First-principles data

HSE06-D3(BJ)//r2SCAN+rVV10 run on Ge(110):H (1 H per top Ge), etch step F2(g) → F (on a further Ge) + F (on a further H), with the surface's Ge-Ge and Ge-H parted, which frees HF, with the surface's Ge-Ge formed (the first reaction of F2 near the Ge-Ge back bond of (*Ge)(*GeH)GeF2; once the site has reacted with 1 HF), periodic slab with a lateral area of 1.36 nm² (remark: its k-points omit Γ, so the gap may be too wide) finished: computed thin-slab energy gap before the reaction step, taking surface states into account = 2.41 eV, slab valence band maximum (VBM) including surface states, relative to vacuum, before reaction = -5.42 eV, pre-reaction lowest unoccupied energy level of the slab with respect to vacuum = -3.01 eV, computed band gap of the thin slab with adsorbed products, including surface states = 1.82 eV
r2SCAN+rVV10 run on α-cristobalite SiO2(101) with 4.9 single silanols per nm², reaction O-Mg(C5H5)* + H2O2 → O-Mg(OOH)* + CpH (co-reactant's ligand exchange; following O-H* + MgCp2 → O-Mg(C5H5)* + CpH; the grafted Mg is bonded to one O and one OH of the surface), 1.63 nm² cell finished: computed E_gap (thin slab, incl. surface states, after reaction, any gas product removed) = 4.78 eV
HSE06-D3(BJ)//r2SCAN+rVV10 run on Si0.5Ge0.5(100)-(2×1), with one H on each dimer atom, etch step Cl2(g) → Cl (on a further Si) + Cl (on the site's neighbour Si), with the surface's Si-Si parted, and Si-H formed (the first reaction of Cl2 near the Si-Si back bond of (*GeH)(*Si)2SiH), near the site: one Si that starts bonded to Si at 2.35, Ge at 2.38, Ge at 2.40 and Ge at 2.41 Å, 1.22 nm² cell (remark: its electronic state is in doubt; its k-points omit Γ, so the gap may be too wide; one random arrangement of the alloy) finished: computed HOMO–LUMO gap of the thin slab at the transition state, including surface states = 0.54 eV
HSE06-D3(BJ)//r2SCAN+rVV10 run on a-Si3N4 with 4.3 NH2/nm² and 4.3 NH/nm², etch step (*N)2(*NH)SiF + HF(g) + HF(g) → (*N)2SiF2 + *NH2 + HF(g) (HF breaking the Si-N back bond (to *NH), with a second HF as the proton's relay), cleavage of the 1.70 Å bond of the Si initially coordinated by F at 1.61 Å and N at 1.70, 1.78 and 1.82 Å, cell area 1.16 nm² (remark: its edge-sharing tetrahedra may be unusually reactive; one patch of a glass that a learned potential made; one site of one small amorphous model; the path runs on past a lower adduct; the surface is metastable, as it has a lower form) finished: computed gap between the highest occupied and lowest unoccupied levels of the thin slab, surface states included, after the step and loss of any gaseous product = 4.53 eV, highest occupied eigenvalue of the reacted slab, referenced to the vacuum level, with no gas-phase products present = -5.53 eV, slab LUMO energy vs. vacuum after reaction, with any gas-phase product removed = -1.00 eV
r2SCAN+rVV10 run on otherwise clean AlAs(110), reaction Cl* + H* → HCl(g) (recombinative desorption) at two bonded surface atoms (Al-Cl and As-H), 1.36 nm² cell (remark: its k-points omit Γ, so the gap may be too wide) finished: computed E_LUMO − E_HOMO of the thin slab before the step (surface states counted) = 1.91 eV, computed HOMO–LUMO gap of the thin slab at the TS (including surface states) = 1.90 eV, computed E_gap (thin slab, incl. surface states, after reaction, any gas product removed) = 1.85 eV
HSE06-D3(BJ)//r2SCAN+rVV10 run on Si(100)-(2×1), with one Cl on each dimer atom, etch step (*Si)2(*SiCl)SnCl → the surface without it + SnCl2(g) (SnCl2 leaving, with its neighbour's Cl; Sn in place of the reacting Si atom), 1.18 nm² cell (remark: its k-points omit Γ, so the gap may be too wide) finished: computed thin-slab energy gap before the reaction step, taking surface states into account = 1.92 eV, slab valence band maximum (VBM) including surface states, relative to vacuum, before reaction = -6.58 eV, pre-reaction lowest unoccupied energy level of the slab with respect to vacuum = -4.66 eV
r2SCAN+rVV10 run on α-Al2O3(0001) bearing 5.1 terminal OH and 5.1 bridging OH per nm² (hydroxylated), reaction O-H* + WF6 → O-WF5* + HF (first ligand exchange), periodic cell with a 1.37 nm² cross section finished: computed E_LUMO − E_HOMO of the thin slab before the step (surface states counted) = 5.72 eV, computed HOMO–LUMO gap of the thin slab at the TS (including surface states) = 1.98 eV, computed E_gap (thin slab, incl. surface states, after reaction, any gas product removed) = 2.66 eV
HSE06-D3(BJ)//r2SCAN+rVV10 run on AlN(10-10) surface with one terminal Al-F bond per top-layer Al and one terminal N-H bond per top-layer N, etch step *Al + *NH + HF(g) + H2O(g) → *Al-F + *NH-H + H2O(g) (HF splitting its H-F bond over Al and NH, with H2O as the proton's relay), periodic slab with a lateral area of 0.93 nm² (remark: the saddle covers only a later part of the step) finished: computed HOMO–LUMO gap of the thin slab at the transition state, including surface states = 6.01 eV